- ReSTe, sheet, on the lattice of NbSTe: RPBE density of states within about 0.2 eV of the Fermi energy 0.754 states/eV per atom